Simulation summary

DFT (r2SCAN) gives Pb$_{2}$Cd$_{2}$S$_{3}$Se in Pmm2, orthorhombic (remark: doubtful) an electron effective mass m* of 0.47 m0.
DFT (PBEsol) gives a nanosheet of yttrium iodide (YI$_{3}$) an electron effective mass m* of 0.58 m0.
rev-vdW-DF2 gives CuC$_{2}$N$_{3}$ in Cmcm, orthorhombic (under +3.6% shear between [001] and [100]) an electron effective mass m* of 0.38 m0.
DFT (r2SCAN) gives hexagonal LiO in P6$_{3}$/mmc, hexagonal (uniaxially strained by +1.5% along [1-100]) an electron effective mass m* of 0.93 m0.
DFT (PBEsol) predicts that GaAl4N5 in I4/m (-1.5% uniaxial strain along [100]) has an electron effective mass m* of 0.40 m0.
r2SCAN+rVV10 gives CdBe4S2Se3 in Imm2 (remark: doubtful) an electron effective mass m* of 0.43 m0.
LAK gives CaTl$_{2}$Se$_{2}$O$_{8}$ in R-3m, rhombohedral (cell parameters taken from SrTl$_{2}$Se$_{2}$O$_{8}$) (remark: doubtful) an electron effective mass m* of 1.17 m0.
hybrid DFT (HSE06) predicts that B8 BaO (under 16 GPa pressure) has an electron effective mass m* of 0.46 m0. Experimentally, BaO (phase not stated) at ambient pressure has an electron mass of 0.59 m_e (600 K, Hall mobility).
GLLB-SC predicts that lithium vanadium oxide (Li$_{3}$VO$_{4}$) in P2/c, monoclinic (uniaxially strained by -3% along [010]) has an electron effective mass m* of 4.05 m0.
DFT (PBEsol) gives Ge$_{2}$Si$_{5}$ in R3m, rhombohedral an electron effective mass m* of 0.27 m0.
rVV10 gives C$_{2}$Cl$_{16}$Si$_{6}$ in P-1, triclinic (under 4.5 GPa pressure) an electron effective mass m* of 0.93 m0.
DFT (PBEsol) gives strontium bismuth tantalum oxide (Sr$_{2}$BiTaO$_{6}$) in Fm-3m, cubic an electron effective mass m* of 0.57 m0.
DFT (LDA) predicts that Xe in P6$_{3}$/mmc, hexagonal (under 4.5 GPa pressure) (remark: doubtful) has an electron effective mass m* of 0.45 m0.
rVV10 gives C$_{20}$H$_{18}$ in C2, monoclinic (+3.6% (001) biaxial strain) (remark: doubtful) an electron effective mass m* of 3.97 m0.
rev-vdW-DF2 gives magnesium tin oxide (MgSn$_{2}$O$_{3}$) in C2/m, monoclinic an electron effective mass m* of 0.43 m0.
DFT (LDA) predicts that strontium sulfide (SrS$_{3}$) in Aea2, orthorhombic (+2.4% (001) biaxial strain) has an electron effective mass m* of 0.65 m0.
r2SCAN+rVV10 gives C$_{10}$H$_{22}$Cl$_{4}$Se$_{2}$Sn in C2/c, monoclinic (under 0.5 GPa pressure) (remark: doubtful) an electron effective mass m* of 5.55 m0.
r2SCAN+D3(BJ) gives Kr in Fm-3m, cubic (under 6 GPa pressure) an electron effective mass m* of 0.36 m0. Measurements on Kr (solid, Fm-3m) at ambient pressure find an electron mass of 0.5 m_e (from Wannier series of methyl iodide impurity, impurity absorption spectra).
mBJ gives C$_{12}$H$_{14}$Cl$_{2}$N$_{2}$O$_{8}$ in P-1, triclinic (remark: doubtful) an electron effective mass m* of 2.30 m0.
mTASK gives Cs$_{3}$H$_{2}$F in I4/mmm, tetragonal an electron effective mass m* of 0.62 m0.
DFT (PBEsol) gives potassium lithium arsenide (K$_{2}$LiAs) in Cmcm, orthorhombic an electron effective mass m* of 0.15 m0.
rVV10 predicts that C$_{14}$H$_{14}$N$_{4}$O$_{6}$ in P-1, triclinic (under 1 GPa pressure) has an electron effective mass m* of 3.65 m0.
DFT (PBEsol) gives α-alane (AlH$_{3}$) (under 20 GPa pressure) an electron effective mass m* of 0.33 m0.
DFT (PBEsol) gives half-Heusler ZrPdPb an electron effective mass m* of 0.50 m0.